| formula | space group | system | functional | remark | log10 of the solubility in F atoms per host atom (100 °C) | log10 of the solubility in F atoms per host atom (400 °C) | log10 of the solubility in F atoms per host atom (800 °C) |
|---|---|---|---|---|---|---|---|
| W2C | #162 | F at an interstitial site (F_i), HF/H2 atmosphere at 1 bar per gas, in the absence of compound formation | RPBE on rescaled r²SCAN geometries | not checked against measurements | -49.6 | -29.6 | -20.2 |